With RPBE//rev-vdW-DF2, we obtain for the reaction Rh(C2H4)2(acac)* → Rh(C2H4)(acac)* + C2H4* on Rh(100) (acac: acetylacetonate) (remark: DFT didn't follow the whole path) an activation energy from the adsorbed reactant of 0.14 eV and an E_TS − E(gas-phase reactant) of 0.06 eV.
With PBEsol, we obtain for the band of the O-H stretch of weakly hydrogen-bonded OH bonded to two Zr (2 modes per cell) at the reacting site after the step O-H* + HfCl4 → O-HfCl3* + HCl on hydroxylated monoclinic ZrO2(001), with 7.5 bridging OH per nm² (1.1 nm² cell) (remark: such values missed their lab check in r2SCAN+rVV10; the product may have lower forms) an intensity-weighted band center in the harmonic approximation of 3578 cm^-1.
Calculations on the band of the rock of CH3 bonded to Si (mixed with the antisymmetric Si-C stretch of CH3 bonded to Si; the 2nd highest in wavenumber of 3 such; 2 modes per cell) at the reacting site after the step SiMe3(NMe2) → SiMe3* + NMe2* on uncovered (111) face of silver (1.2 nm² surface cell) with r²SCAN+rVV10 (remark: the product may have lower forms) yield a contribution of the assigned motion to the band of 67 %.
With RPBE//r²SCAN+rVV10, we obtain for the ligand transfer O* + CF4 → O-CF3* + F*, which hands F to a top Si atom (originally bonded to 4 O) on amorphous SiO2 with 1.4 free OH per nm² (1.45 nm² cell) (remark: not checked against measurements; a lower path may exist; one patch of a glass that a learned potential made; the site is in a strained three-membered ring; the surface is metastable, as it has a lower form) an activation barrier relative to the adsorbed state of 3.02 eV, a saddle-point energy relative to the separated reactants of 3.30 eV, a reverse activation energy of 3.56 eV and an overall barrier (largest rise from any state to a later one) of 3.30 eV.
Calculations on He interstitial migration in tungsten mononitride (Pm-3m) with r²SCAN + harmonic transition-state theory (remark: not checked against measurements; one saddle of the network is mostly a move of host atoms, with an assumed prefactor; a lower path may have been missed) yield a common logarithm of the diffusion constant in m² s⁻¹ at 100 °C of -75.6, a common logarithm of the diffusion constant in m² s⁻¹ at 400 °C of -44.4, a common logarithm of the diffusion constant in m² s⁻¹ at 800 °C of -29.9, an activation energy for diffusion from the Arrhenius slope at 400 °C of 5.19 eV and a log10 D_0 (D_0 in m²/s, T = 400 °C) of -5.5.
Calculations on Ni at the Σ17 (410)[001] symmetric tilt grain boundary in fcc Cu (dopant on Cu site, 3.79 dopant atoms/nm²) with PBEsol + Landauer transport (remark: the same calculation in r2SCAN missed its lab check on pure metals' clean boundaries; the solute hardly binds there; the solute's site lies off the boundary plane; may not be converged) yield an increase in resistance-area product over the clean boundary of 0.071 fΩ m², a specific resistance (resistance × area) of 0.199 fΩ m², a mean probability of electron backscattering at the interface of 18.5 % and a Landauer conductance per unit area of 0.9283 ×10¹⁵ S/m².
With HSE06, we obtain for an O interstitial near where Al2SiO5 meets the (0001) face of GaN (3.1 Å into the amorphous Al2SiO5 from interface 2, the N face, (000-1), of GaN against Al2SiO5, bonded to 1 Al + 1 O at charge +1, bonded to 1 Al + 1 Si at charge -2) (remark: one site in one model; a metastable level; includes a wider rearrangement of the stack; the defect moves or rebonds away from this site; this method missed its lab check) a Fermi level position above the GaN VBM where the stable charge state changes between -1 and -2 of 1.69 eV, an E_c − E(-1/-2), GaN of 1.52 eV, a -1/-2 trap level above the valence band edge of amorphous Al2SiO5 of 2.59 eV and an E_c − E(-1/-2), amorphous Al2SiO5 of 3.13 eV.
With PBEsol, we obtain for TiO2 (α-PbO2 prototype, 16 f.u.) with 1 Y-for-Ti and 1 P-for-Ti substitutions (lowest-energy config. found, stress σ = 0) (remark: the same calculation in r2SCAN+rVV10 missed its lab check; the rutile cell can't hold a distortion that may lower it; the α-PbO2-type cell is partly reconstructed; these methods wrongly put other TiO2 phases below rutile; the α-PbO2-type cell's phonons weren't tested) a ΔE_tot w.r.t. the rutile-type phase of -41.5 meV per formula unit.
Calculations on Ga-site Co in gallium arsenide (charge -1, spin 3/2, about Td symmetry, nucleus: As with 1 Co at 2.42 Å and 3 Ga at 2.43 Å, 2.42 Å from the atom with the most spin, mean of 4 alike) with r²SCAN on HSE06 geometries yield an arsenic-75 quadrupolar coupling constant C_Q of -70.0 MHz and a ∫(ρ↑ − ρ↓) dV over the atom's Voronoi cell of 0.062 electrons.
Calculations on a free-standing (011) slab of polar orthorhombic (Pca21) Hf0.5Zr0.5O2 with 8 cation layers (polarization along c, Hf and Zr on alternating planes, (1×2) surface cell of 75 Å² with 1 extra F⁻ on the positive side and 1 F on O sites on the negative side) with LDA on r²SCAN+rVV10 geometries (remark: not checked against measurements; includes the effect of the field from its faces' net charge; the bare film is only metastable) yield a reaction energy ΔE_r of the bare film with HF, releasing H2O, per pair of charges placed on the faces (negative if exothermic) of -4.292 eV.
With HSE06, we obtain for O-site F in amorphous Ga-Zn mixed oxide ([Ga]:[Zn] = 1:5) (on a fourfold-coordinated O site with Zn neighbors at 1.82, 2.05, 2.12 and 2.18 Å in the defect-free host) (remark: a learned potential made the glass; not checked against measurements; one site in one model) a Fermi level, counted upwards from the conduction band minimum, at which the ion takes two electrons and parts into a neutral O vacancy and a distant ion (charge +1) of 0.17 eV.
Calculations on an O atom (bonded to 3 Al at 1.76 to 1.94 Å; 2.7 Å from the defect's centre; 3.6 Å into the amorphous Al2O3 from the electrode's outer plane) at interstitial Cl (2.2 Å into the amorphous Al2O3 from the electrode's outer plane) in a stack of Mo(110)/a-Al2O3/Mo(110) stack with 6.2 extra O atoms per nm² with LAK ΔSCF on r²SCAN geometries (remark: atoms' shifts narrowly missed their lab check; one small model of the interface; the stack has a lower, rebuilt form; includes a wider rearrangement of the stack) yield a change in the same atom's O 1s binding energy on introducing the defect of -0.89 eV.